Simulation summary

- VKOBr<sub>3</sub>Cl (P1, triclinic), (001) biaxial strain, ε = -0.75%: DFT-PBEsol frequency of the lowest Γ-point optical mode (negative values denote imaginary frequencies) 56.09 cm-1
- MoLa<sub>6</sub>O<sub>12</sub> (R-3, rhombohedral), (10-10) biaxial strain, ε = +0.75%: DFT-r2SCAN frequency of the lowest Γ-point optical mode (negative values denote imaginary frequencies) 81.55 cm-1, ε<sub>∞</sub> (isotropic average) 4.564, directionally averaged long-wavelength refractive index 2.136
- LiRh<sub>2</sub>Ti (P4/mmm, tetragonal): DFT-HSE06 frequency of the lowest Γ-point optical mode (negative values denote imaginary frequencies) 132.0 cm-1
- Al<sub>2</sub>CuCo<sub>3</sub> (P4mm, tetragonal), (001) biaxial strain, ε = +3%: MACE-MPA-0 (machine-learned potential) frequency of the lowest Γ-point optical mode (negative values denote imaginary frequencies) 120.0 cm-1
- CaSnTe2 (P4/mmm): PET-MAD-S 1.6 (machine-learned potential) frequency of the lowest Γ-point optical mode (negative values denote imaginary frequencies) -34.73 cm-1
- BiZnSrNa (F-43m, cubic): DFT (LDA) frequency of the lowest Γ-point optical mode (negative values denote imaginary frequencies) 56.59 cm-1
- 2H-CuAlO2 (P63/mmc), +1.6% biaxial strain in the (10-10) plane, other dimensions held: DFT-PBEsol frequency of the lowest Γ-point optical mode (negative values denote imaginary frequencies) 82.28 cm-1
- Pt<sub>2</sub>Nb (Immm, orthorhombic): DFT-r2SCAN frequency of the lowest Γ-point optical mode (negative values denote imaginary frequencies) 104.8 cm-1, electron-phonon coupling constant λ 0.427, mean free path l<sub>e</sub> of conduction electrons at 300 K 8.376 nm